transition-state theory with Eckart tunneling on CCSD(T)//ωB97X-D3(BJ) gives the gas-phase reaction NH3 + cyclo[CH2SiH2CH2SiH2] → CH3SiH2CH2SiH2NH2 (second reactant: a molecular model of a carbosilane ring of two Si; surface modeled: a low-k organosilicate) (remark: not checked against measurements) a log10 of the rate constant in cm³ molecule⁻¹ s⁻¹ (100 °C, high-pressure limit) of -32.7, a log10 of the rate constant in cm³ molecule⁻¹ s⁻¹ (200 °C, high-pressure limit) of -28.5, a log10 of the rate constant in cm³ molecule⁻¹ s⁻¹ (300 °C, high-pressure limit) of -25.8 and a log10 of the rate constant in cm³ molecule⁻¹ s⁻¹ (400 °C, high-pressure limit) of -23.8.
transition-state theory with Eckart tunneling on r2SCAN-D4//ωB97X-D3(BJ) predicts that the gas-phase abstraction HfCl4 + H → HfCl3 + HCl (remark: not checked against measurements; strong spin-orbit coupling is left out) has a log10 of the rate constant in cm³ molecule⁻¹ s⁻¹ (100 °C, high-pressure limit) of -18.9, a log10 of the rate constant in cm³ molecule⁻¹ s⁻¹ (200 °C, high-pressure limit) of -16.9, a log10 of the rate constant in cm³ molecule⁻¹ s⁻¹ (300 °C, high-pressure limit) of -15.6 and a log10 of the rate constant in cm³ molecule⁻¹ s⁻¹ (400 °C, high-pressure limit) of -14.7.
transition-state theory with Eckart tunneling on PBE0-D3(BJ)//ωB97X-D3(BJ) gives the gas-phase insertion Pt(CH3)2(cod) + SiCl2 → Pt(SiCl2CH3)(CH3)(cod) (cod: 1,5-cyclooctadiene) (remark: the same calculation in ωB97M-V missed its lab check on rates; overstated, as the saddle lies below the reactants; may be far slower at low pressure) a log10 of the rate constant in cm³ molecule⁻¹ s⁻¹ (100 °C, high-pressure limit) of -9.6, a log10 of the rate constant in cm³ molecule⁻¹ s⁻¹ (200 °C, high-pressure limit) of -9.6, a log10 of the rate constant in cm³ molecule⁻¹ s⁻¹ (300 °C, high-pressure limit) of -10.2 and a log10 of the rate constant in cm³ molecule⁻¹ s⁻¹ (400 °C, high-pressure limit) of -10.9.
transition-state theory with Eckart tunneling on PBE0-D3(BJ)//ωB97X-D3(BJ) predicts that the formation of PtH(CH₃)₂(NH₂)(CO)₂ from Pt(CH₃)₂(CO)₂ and NH₃ by gas-phase oxidative addition (remark: the same calculation in ωB97M-V missed its lab check on rates; may be far slower at low pressure) has a log10 of the rate constant in cm³ molecule⁻¹ s⁻¹ (100 °C, high-pressure limit) of -50.8, a log10 of the rate constant in cm³ molecule⁻¹ s⁻¹ (200 °C, high-pressure limit) of -43.0, a log10 of the rate constant in cm³ molecule⁻¹ s⁻¹ (300 °C, high-pressure limit) of -37.8 and a log10 of the rate constant in cm³ molecule⁻¹ s⁻¹ (400 °C, high-pressure limit) of -34.1.
transition-state theory with Eckart tunneling on ωB97M-V//ωB97X-D3(BJ) gives the protonolysis reaction BBr₃(g) + HCOOH(g) → BBr₂OCHO(g) + HBr(g) (remark: this method missed its lab check on rates; overstated, as the saddle lies below the reactants) a log10 of the rate constant in cm³ molecule⁻¹ s⁻¹ (100 °C, high-pressure limit) of -13.1, a log10 of the rate constant in cm³ molecule⁻¹ s⁻¹ (200 °C, high-pressure limit) of -13.4, a log10 of the rate constant in cm³ molecule⁻¹ s⁻¹ (300 °C, high-pressure limit) of -13.6 and a log10 of the rate constant in cm³ molecule⁻¹ s⁻¹ (400 °C, high-pressure limit) of -13.6.
transition-state theory with Eckart tunneling on r2SCAN-D4//ωB97X-D3(BJ) predicts that the gas-phase ligand exchange NbI5 + SiH3N(CH3)2 → Nb(N(CH3)2)I4 + SiH3I (remark: not checked against measurements) has a log10 of the rate constant in cm³ molecule⁻¹ s⁻¹ (100 °C, high-pressure limit) of -25.8, a log10 of the rate constant in cm³ molecule⁻¹ s⁻¹ (200 °C, high-pressure limit) of -23.9, a log10 of the rate constant in cm³ molecule⁻¹ s⁻¹ (300 °C, high-pressure limit) of -22.6 and a log10 of the rate constant in cm³ molecule⁻¹ s⁻¹ (400 °C, high-pressure limit) of -21.7.
transition-state theory with Eckart tunneling on ωB97M-V//ωB97X-D3(BJ) gives the protonolysis reaction TiF₄(g) + H₂O₂(g) → Ti(OOH)F₃(g) + HF(g) (remark: this method missed its lab check on rates) a log10 of the rate constant in cm³ molecule⁻¹ s⁻¹ (100 °C, high-pressure limit) of -18.1, a log10 of the rate constant in cm³ molecule⁻¹ s⁻¹ (200 °C, high-pressure limit) of -17.2, a log10 of the rate constant in cm³ molecule⁻¹ s⁻¹ (300 °C, high-pressure limit) of -16.6 and a log10 of the rate constant in cm³ molecule⁻¹ s⁻¹ (400 °C, high-pressure limit) of -16.2.
transition-state theory with Eckart tunneling on r2SCAN-D4//ωB97X-D3(BJ) predicts that the gas-phase reaction HfCp2Cl2 + B(OH)(OSiH3)2 → Hf(OB(OSiH3)2)Cp2Cl + HCl (second reactant: a molecular model of boron's hydroxyl; surface modeled: silica) (remark: not checked against measurements) has a log10 of the rate constant in cm³ molecule⁻¹ s⁻¹ (100 °C, high-pressure limit) of -19.8, a log10 of the rate constant in cm³ molecule⁻¹ s⁻¹ (200 °C, high-pressure limit) of -19.2, a log10 of the rate constant in cm³ molecule⁻¹ s⁻¹ (300 °C, high-pressure limit) of -18.8 and a log10 of the rate constant in cm³ molecule⁻¹ s⁻¹ (400 °C, high-pressure limit) of -18.5.
transition-state theory with Eckart tunneling on r2SCAN-D4//ωB97X-D3(BJ) predicts that the gas-phase protolysis CoCp(CO)2 + N2H4 → Co(NH2NH)(CO)2 + CpH (remark: the same calculation in ωB97M-V missed its lab check on rates) has a log10 of the rate constant in cm³ molecule⁻¹ s⁻¹ (100 °C, high-pressure limit) of -32.5, a log10 of the rate constant in cm³ molecule⁻¹ s⁻¹ (200 °C, high-pressure limit) of -28.8, a log10 of the rate constant in cm³ molecule⁻¹ s⁻¹ (300 °C, high-pressure limit) of -26.3 and a log10 of the rate constant in cm³ molecule⁻¹ s⁻¹ (400 °C, high-pressure limit) of -24.5.
transition-state theory with Eckart tunneling on PW6B95-D3(BJ)//ωB97X-D3(BJ) gives the gas-phase reaction HN(CH3)2 + SiCl(OSiH3)3 → HCl + Si(OSiH3)3(N(CH3)2) (second reactant: a molecular model of a chloride; surface modeled: silica) (remark: not checked against measurements; overstated, as the saddle lies below the reactants) a log10 of the rate constant in cm³ molecule⁻¹ s⁻¹ (100 °C, high-pressure limit) of -18.4, a log10 of the rate constant in cm³ molecule⁻¹ s⁻¹ (200 °C, high-pressure limit) of -18.0, a log10 of the rate constant in cm³ molecule⁻¹ s⁻¹ (300 °C, high-pressure limit) of -17.8 and a log10 of the rate constant in cm³ molecule⁻¹ s⁻¹ (400 °C, high-pressure limit) of -17.5.
transition-state theory with Eckart tunneling on PW6B95-D3(BJ)//ωB97X-D3(BJ) predicts that the gas-phase abstraction reaction of ScCl₃ with SiH₃ to give ScCl₂ and SiH₃Cl (remark: not checked against measurements; in ωB97M-V at 300 °C it's limited by the products' separation, so only an upper bound; overstated, as the saddle lies below the reactants) has a log10 of the rate constant in cm³ molecule⁻¹ s⁻¹ (100 °C, high-pressure limit) of -15.7, a log10 of the rate constant in cm³ molecule⁻¹ s⁻¹ (200 °C, high-pressure limit) of -14.5, a log10 of the rate constant in cm³ molecule⁻¹ s⁻¹ (300 °C, high-pressure limit) of -13.7 and a log10 of the rate constant in cm³ molecule⁻¹ s⁻¹ (400 °C, high-pressure limit) of -13.1.
transition-state theory with Eckart tunneling on ωB97M-V//ωB97X-D3(BJ) predicts that the vapor-phase conversion of TiF₄ to Ti((CH₃)₃CNH)F₃ by protonolysis with (CH₃)₃CNH₂ (byproduct HF) (remark: this method missed its lab check on rates) has a log10 of the rate constant in cm³ molecule⁻¹ s⁻¹ (100 °C, high-pressure limit) of -23.6, a log10 of the rate constant in cm³ molecule⁻¹ s⁻¹ (200 °C, high-pressure limit) of -21.7, a log10 of the rate constant in cm³ molecule⁻¹ s⁻¹ (300 °C, high-pressure limit) of -20.4 and a log10 of the rate constant in cm³ molecule⁻¹ s⁻¹ (400 °C, high-pressure limit) of -19.5.